Simulation summary

At the r²SCAN level, polar Pca2₁ HfO2 containing Y on 6.25% of cation sites together with compensating O-site vacancies on 1.56% of O sites ((111) epitaxial film, biaxial strain of 0%, alloy modelled by one Hf30Y2O63 SQS, spatially uniform switching where the spacer layers turn polar and the polar layers turn into spacers) (remark: not checked against measurements) shows an activation barrier for ferroelectric switching of 64.8 meV per formula unit, a ΔE(reversed − initial), same dopant site occupancy of 15.9 meV per formula unit and a spontaneous polarisation along c, taken as half the switched charge of 47.1 μC cm⁻².